| Compound | Space group | System | Theory | Result |
|---|---|---|---|---|
| Sc6Si2C | Fm-3m, No. 225 | - | r2SCAN | atomic volume 19 Å³ per atom |
| Ba2Sr2Ca3(010) surface | P-1, No. 2 | 17.0 Å thick layer | r2SCAN | vacuum work function 2.7 eV |
| RhPtCuAl | F-43m | Ga substituting for Pt, 1 in 8 | HSE06 | D(E) averaged from about 0.4 eV below to about 0.4 eV above E_F 0.183 states/eV per atom |
| Mn2GeS4 | Fd-3m, No. 227 | neutral antisite Ge on the Mn sublattice, 28-site supercell | v2-sregTM | D(E) averaged from about 0.4 eV below to about 0.4 eV above E_F 0.345 states/eV per atom; DOS spin polarization near E_F 50.34 %; total spin moment m_s of the cell 33.2 μ_B; largest local magnetic moment (spin contribution) 4.218 μ_B |
| MnNiN2 | I-42d, No. 122 | - | PBEsol | atomic volume 10 Å³ per atom |
| BaZn2Al4Ga | Immm, No. 71 | - | PBEsol | atomic volume 20 Å³ per atom |
| Nb4AlC3 | P63/mmc | Li substituting for Al, 12.5% Li | LDA | D(E) averaged from about 0.4 eV below to about 0.4 eV above E_F 0.265 states/eV per atom |
| VPt7(100) surface | I4/mmm, No. 139 | 3.9 Å thick layer | PBEsol | D(E) averaged from about 0.2 eV below to about 0.2 eV above E_F 1.200 states/eV per atom; largest local magnetic moment (spin contribution) 0.000 μ_B |